DFT results

calcium- and tin-codoped wurtzite GaN, with 8.33% and 8.33% of cation sites occupied, respectively (no applied stress, one SQS realization with cell contents Ga<sub>40</sub>Ca<sub>4</sub>Sn<sub>4</sub>N<sub>48</sub>) was studied in r2SCAN+rVV10 (remark: not checked against measurements), where its static relative permittivity ε<sub>r</sub> normal to c at constant strain equals 10.30 and its low-frequency dielectric constant for E ∥ c, clamped cell equals 11.80.

Within r2SCAN+rVV10, wurtzite AlN with Hf on 6.25% of the cation sites and compensating vacancies on 2.08% of the cation sites ((0001) film at -1% biaxial strain, one quasi-random Al44Hf3N48 cell) (remark: not checked against measurements) is found to have a static relative permittivity ε<sub>r</sub> normal to c at constant strain of 8.13 and a low-frequency dielectric constant for E ∥ c, clamped cell of 9.80.

Within hybrid DFT (HSE06), wurtzite GaN with Mg on 12.5% of the cation sites and compensating vacancies on 4.17% of the N sites (stress-free, one quasi-random Ga42Mg6N46 cell) (remark: not checked against measurements) is found to have a static relative permittivity ε<sub>r</sub> normal to c at constant strain of 9.31 and a low-frequency dielectric constant for E ∥ c, clamped cell of 10.49.

Within DFT (LDA), wurtzite Al<sub>0.67</sub>Sc<sub>0.33</sub>N with 8.33% La on the cation sublattice ((0001) film, -2% biaxial strain, one Al<sub>28</sub>Sc<sub>16</sub>La<sub>4</sub>N<sub>48</sub> SQS) (remark: not checked against measurements) is found to have a static relative permittivity ε<sub>r</sub> normal to c at constant strain of 11.82 and a low-frequency dielectric constant for E ∥ c, clamped cell of 15.04.

Within DFT-PBEsol, wurtzite AlN with In on 4.17% of the cation sites and Lu on 4.17% of the cation sites (stress-free, one quasi-random Al44In2Lu2N48 cell) is found to have a static relative permittivity ε<sub>r</sub> normal to c at constant strain of 8.65 and a low-frequency dielectric constant for E ∥ c, clamped cell of 10.34.

wurtzite Al0.75Sc0.25N with Hf on 12.5% of the cation sites and compensating vacancies on 4.17% of the cation sites (stress-free, one quasi-random Al28Sc12Hf6N48 cell) was studied in r2SCAN+rVV10, where its static relative permittivity ε<sub>r</sub> normal to c at constant strain equals 9.92 and its low-frequency dielectric constant for E ∥ c, clamped cell equals 17.15.

Within DFT-PBEsol, wurtzite ZnO with Se on 4.17% of the anion sites (stress-free, Zn48O46Se2 cell) (remark: not checked against measurements) is found to have a static relative permittivity ε<sub>r</sub> normal to c at constant strain of 10.41 and a low-frequency dielectric constant for E ∥ c, clamped cell of 11.52.

wurtzite ZnO with 25% Be on the cation sublattice (no applied stress, one SQS realization with cell contents Zn<sub>36</sub>Be<sub>12</sub>O<sub>48</sub>) was studied in hybrid DFT (HSE06) (remark: not checked against measurements), where its static relative permittivity ε<sub>r</sub> normal to c at constant strain equals 8.43 and its low-frequency dielectric constant for E ∥ c, clamped cell equals 10.55.